DFT results

Compound; Space group; Case; Theory; Remark; Ionization potential [eV]
triclinic AuGaBrI3; P1; two-dimensional (2D) nanosheet, 1 layer; HSE06+D3(BJ); doubtful; 6.93
rhombohedral ZrSHCl; R3m; two-dimensional (2D) nanosheet, 2 layers; rev-vdW-DF2; doubtful; 6.93
monoclinic PoHgSe2; C2/m; two-dimensional (2D) nanosheet, 2 layers; HSEsol; -; 5.28
orthorhombic InCrS3; Cmc2_1; two-dimensional (2D) nanosheet, 1 layer; rVV10; -; 6.15
trigonal PdF3 (10-10) surface; P321; 6.3 Å film; r2SCAN+SOC; -; 8.19
In6Ga2TeSe7; -; substitutional Cd on the In site (site 3 of 6) in a sheet, 1 in 12; PBEsol; -; 5.63
Na4InBr5; -; film, in (100) orientation,, about 14 Å thick ({310} on the underlying cubic axes); HISS; -; 4.59
orthorhombic KHg2AlS4 (100) surface; I222; 12.8 Å film; HSE06; -; 6.67
rhombohedral In5NP3As (11-20) surface; R3m; 8.1 Å film; PBEsol; -; 5.22
monoclinic Cu2HgGeSSe3 (010) surface; Cm; 4.0 Å film; HSE12s; -; 6.41
Hf2PtS3Se3; -; two-dimensional (2D) nanosheet; HSE06; -; 6.25
Hf2Pt2InSb; I-42d; (110) surface, 4.5 Å film; r²SCAN; -; 4.13
tetragonal K2MgSnTe4 (100) surface; I-42m; 17.1 Å film; HSE06; -; 6.01
HgSnS; P21/m; (010) surface, 6.0 Å film; HSEsol; doubtful; 5.17
tetragonal CaCoF4 (001) surface; I4_1/a; 10.9 Å film; PBEsol+U; -; 5.95
rhombohedral In3GaP2Sb2 (11-20) surface; R3m; 6.5 Å film; HSE06; -; 5.29
Ba2CdP2; Cmc21; (110) surface, 12.9 Å film; PBEsol; -; 2.61
monoclinic InAl2NAs2 (010) surface; Cm; 5.6 Å film; r2SCAN+D3(BJ); -; 5.25
VSe2; -; two-dimensional (2D) nanosheet; r²SCAN; -; 5.77
monoclinic Sr2ZnPAs (100) surface; P2_1/m; 21.1 Å film; PBEsol; -; 3.08
orthorhombic Ag2GeSSe2 (100) surface; Cmc2_1; 12.1 Å film; PBEsol; -; 5.35
Ruddlesden-Popper Sr2TiO4; I4/mmm; (100) surface, 7.7 Å film; r2SCAN+SOC; -; 4.11
chalcopyrite BeGeAs2 (110) surface; -; 7.6 Å film; r²SCAN; -; 5.30
Sn2HfF8; -; sheet; HISS; -; 7.59